First-principles data

hybrid DFT (HSE06) gives RbTl2Br4 (P2/m, no. 10) a maximum magnitude of the atomic-sphere moment μ(Tl) of 0.25 μ_B.
hybrid DFT (HSE06) gives La2MoO5 (I4/m, no. 87) a maximum magnitude of the atomic-sphere moment μ(Mo) of 0.33 μ_B.
hybrid DFT (HSE06) predicts that AgNiAuO4 (Imma, no. 74) has a maximum magnitude of the atomic-sphere moment μ(Ni) of 1.69 μ_B.
hybrid DFT (HSE06) gives Cs2AuF6 (C2/m, no. 12) a maximum magnitude of the atomic-sphere moment μ(Au) of 0.40 μ_B and a maximum magnitude of the atomic-sphere moment μ(F) of 0.22 μ_B.